We ran r2SCAN on HSE06 geometries on a native silicon interstitial (Si(i)) in beta-silicon nitride (#176) (charge -3, spin 1/2, about C3h symmetry, nucleus: Si with 3 Si at 2.34 Å, part of the defect and with the most spin) (remark: the isotropic part lacks core polarization) and found that its isotropic ²⁹Si hyperfine coupling a is -72.2 MHz and its axial ²⁹Si hyperfine coupling b (A∥ = a + 2b) is -72.4 MHz. When the tin–boron complex (Sn(Si)–B(Si)) in quartz (silica) (#154) (charge 0, spin 1/2, about C1 symmetry, nucleus: Si with 4 O at 1.60 to 1.62 Å, 3.44 Å from the atom with the most spin) is calculated with PBEsol on HSE06 geometries (remark: the isotropic part lacks core polarization), the isotropic ²⁹Si hyperfine coupling a is 1.96 MHz and the axial ²⁹Si hyperfine coupling b (A∥ = a + 2b) is -0.30 MHz. We ran r2SCAN on HSE06 geometries on substitutional vanadium in Si (silicon) (charge 0, spin 1/2, about D2d symmetry, nucleus: Si with 3 Si at 2.35 Å and 1 V at 2.45 Å, 2.45 Å from the atom with the most spin, mean of 4 alike) (remark: the ground state is unsure; sensitive to the k-mesh; the isotropic part lacks core polarization) and found that its isotropic ²⁹Si hyperfine coupling a is 65.3 MHz and its axial ²⁹Si hyperfine coupling b (A∥ = a + 2b) is 6.75 MHz. When a vacancy of C next to a vacancy of Si in 3C-SiC (F-43m) (3C polytype, charge +1, spin 3/2, about C3v symmetry, nucleus: Si with 4 C at 1.84 to 1.89 Å, 1.84 Å from the atom with the most spin, mean of 6 alike) is calculated with r2SCAN on HSE06 geometries (remark: a state with opposed spins is lower; not HSE06's ground state; the isotropic part lacks core polarization), the isotropic ²⁹Si hyperfine coupling a is 10.9 MHz and the axial ²⁹Si hyperfine coupling b (A∥ = a + 2b) is 0.18 MHz. We ran DD-PBE0 on HSE06 geometries on the hydrogen–nitrogen complex (H(i)–N(O)) in sinoite (disilicon dinitride oxide) (charge +1, spin 1/2, about Cs symmetry, nucleus: Si with 1 O at 1.62 Å and 3 N at 1.72 to 1.73 Å, 3.84 Å from the atom with the most spin, mean of 2 alike) (remark: the isotropic part lacks core polarization) and found that its isotropic ²⁹Si hyperfine coupling a is 2.04 MHz and its axial ²⁹Si hyperfine coupling b (A∥ = a + 2b) is -0.25 MHz.